Simulation summary

Calculations on dissociative ionization of gaseous AlCl(NH$_2$) to AlCl⁺ + NH$_2$ + 2e⁻ by electron impact with CCSD(T)//ωB97X-D3(BJ) (remark: not checked against measurements) yield a reaction threshold energy from thermochemistry at 0 K of 11.71 eV.
Calculations on the gas-phase electron-impact dissociative ionization GeH$_2$(GeH$_3$) + e⁻ → GeH$_2$⁺ (weakly bound complex) + GeH$_3$ + 2e⁻ with CCSD(T)//ωB97X-D3(BJ) (remark: not checked against measurements) yield a reaction threshold energy from thermochemistry at 0 K of 10.80 eV.
Calculations on the reaction SiH$_2$I$_2$(g) + e⁻ → SiHI$_2$⁺(g) + H⁻(g) + e⁻ with PBE0-D3(BJ)//ωB97X-D3(BJ) (remark: not checked against measurements) yield a reaction threshold energy from thermochemistry at 0 K of 10.34 eV.
Calculations on the dissociative (e,2e) reaction of gas-phase NbF yielding Nb⁺ and atomic F with ωB97M-V//ωB97X-D3(BJ) (remark: not checked against measurements; an atom's spin-orbit lowering may be too small) yield a reaction threshold energy from thermochemistry at 0 K of 12.46 eV.
With B2GP-PLYP-D3(BJ)//ωB97X-D3(BJ), we obtain for the gas-phase dissociative electron attachment e⁻ + SnCl3(OH) → SnCl3⁻ + OH (remark: not checked against measurements) a reaction threshold energy from thermochemistry at 0 K of -0.56 eV.
With B2GP-PLYP-D3(BJ)//ωB97X-D3(BJ), we obtain for the gas-phase dissociative electron attachment e⁻ + SiClI3 → SiI3⁻ + Cl (remark: not checked against measurements) a reaction threshold energy from thermochemistry at 0 K of 1.05 eV.
With CCSD(T)//ωB97X-D3(BJ), we obtain for dissociative electron attachment to gas-phase CF$_3$CF$_2$CH$_3$ yielding F⁻ and CH$_3$CFCF$_3$ (parent molecule: 1,1,1,2,2-pentafluoropropane) (remark: not checked against measurements) a reaction threshold energy from thermochemistry at 0 K of 1.76 eV.
Calculations on the gas-phase ion-pair formation e⁻ + Nb(NtBu)H3 → Nb(NtBu)H2⁺ (rearranged) + H⁻ + e⁻ with ωB97M-V//ωB97X-D3(BJ) (remark: not checked against measurements; unsure, as CCSD(T) disagrees; a ground state's spin is unsure) yield a reaction threshold energy from thermochemistry at 0 K of 9.12 eV.